DFT results

DFT-r2SCAN gives Ag₂GeO₃ (space group Cmc2₁) a root-mean-square displacement of Ag along one axis at 0 K of 0.052 angstrom, a root-mean-square displacement of Ge along one axis at 0 K of 0.039 angstrom and a root-mean-square displacement of O along one axis at 0 K of 0.063 angstrom.

DFT-r2SCAN predicts that LaYS3 (space group Pnma) has a root-mean-square displacement of La along one axis at 0 K of 0.035 angstrom, a root-mean-square displacement of Y along one axis at 0 K of 0.040 angstrom and a root-mean-square displacement of S along one axis at 0 K of 0.052 angstrom.

DFT-r2SCAN gives double perovskite Ca₂InOsO₆ a root-mean-square displacement of Ca along one axis at 0 K of 0.048 angstrom, a root-mean-square displacement of In along one axis at 0 K of 0.032 angstrom, a root-mean-square displacement of Os along one axis at 0 K of 0.025 angstrom and a root-mean-square displacement of O along one axis at 0 K of 0.057 angstrom.

DFT-r2SCAN gives CsCl-type MnRh a root-mean-square displacement of Mn along one axis at 0 K of 0.042 angstrom and a root-mean-square displacement of Rh along one axis at 0 K of 0.036 angstrom.

DFT-r2SCAN gives Ir₂S₃ (iridium sulfide) (space group R-3c) a root-mean-square displacement of Ir along one axis at 0 K of 0.026 angstrom and a root-mean-square displacement of S along one axis at 0 K of 0.040 angstrom.

DFT-r2SCAN predicts that pyrite-type OsTe₂ has a root-mean-square displacement of Os along one axis at 0 K of 0.026 angstrom and a root-mean-square displacement of Te along one axis at 0 K of 0.030 angstrom.

DFT-r2SCAN predicts that SrAg₂RhF₈ (strontium silver rhodium fluoride) (space group P2/m) has a root-mean-square displacement of Ag along one axis at 0 K of 0.045 angstrom, a root-mean-square displacement of Sr along one axis at 0 K of 0.045 angstrom, a root-mean-square displacement of Rh along one axis at 0 K of 0.036 angstrom and a root-mean-square displacement of F along one axis at 0 K of 0.066 angstrom.

DFT-r2SCAN predicts that Y₂RuO₆ (yttrium ruthenium oxide) (space group P2₁/c) has a root-mean-square displacement of Y along one axis at 0 K of 0.039 angstrom, a root-mean-square displacement of Ru along one axis at 0 K of 0.033 angstrom and a root-mean-square displacement of O along one axis at 0 K of 0.057 angstrom.

DFT-r2SCAN gives Cu2CdSiSe4 (space group Pmn21) a root-mean-square displacement of Cu along one axis at 0 K of 0.054 angstrom, a root-mean-square displacement of Cd along one axis at 0 K of 0.047 angstrom, a root-mean-square displacement of Si along one axis at 0 K of 0.048 angstrom and a root-mean-square displacement of Se along one axis at 0 K of 0.043 angstrom.

DFT-r2SCAN predicts that YCuIn (space group P-62m) has a root-mean-square displacement of Y along one axis at 0 K of 0.040 angstrom, a root-mean-square displacement of Cu along one axis at 0 K of 0.047 angstrom and a root-mean-square displacement of In along one axis at 0 K of 0.039 angstrom.

DFT-r2SCAN predicts that scheelite HfGeO₄ has a root-mean-square displacement of Hf along one axis at 0 K of 0.026 angstrom, a root-mean-square displacement of Ge along one axis at 0 K of 0.033 angstrom and a root-mean-square displacement of O along one axis at 0 K of 0.051 angstrom.

DFT-r2SCAN predicts that K₂S₂O₇ (space group C2/c) has a root-mean-square displacement of K along one axis at 0 K of 0.065 angstrom, a root-mean-square displacement of S along one axis at 0 K of 0.050 angstrom and a root-mean-square displacement of O along one axis at 0 K of 0.071 angstrom.

DFT-r2SCAN gives Rb₂CrO₄ (rubidium chromium oxide) (space group Pnma) a root-mean-square displacement of Rb along one axis at 0 K of 0.053 angstrom, a root-mean-square displacement of Cr along one axis at 0 K of 0.045 angstrom and a root-mean-square displacement of O along one axis at 0 K of 0.076 angstrom.

DFT-r2SCAN predicts that ScAl7N8 (space group Cm) has a root-mean-square displacement of Sc along one axis at 0 K of 0.039 angstrom, a root-mean-square displacement of Al along one axis at 0 K of 0.042 angstrom and a root-mean-square displacement of N along one axis at 0 K of 0.049 angstrom.

r²SCAN+U gives Ba3CaFe2O9 (space group P63/mmc) a root-mean-square displacement of Ba along one axis at 0 K of 0.038 angstrom, a root-mean-square displacement of Ca along one axis at 0 K of 0.042 angstrom, a root-mean-square displacement of Fe along one axis at 0 K of 0.035 angstrom and a root-mean-square displacement of O along one axis at 0 K of 0.060 angstrom.

DFT-r2SCAN gives TiFeAs (titanium iron arsenide) (space group P-62m) a root-mean-square displacement of Ti along one axis at 0 K of 0.042 angstrom, a root-mean-square displacement of Fe along one axis at 0 K of 0.042 angstrom and a root-mean-square displacement of As along one axis at 0 K of 0.036 angstrom.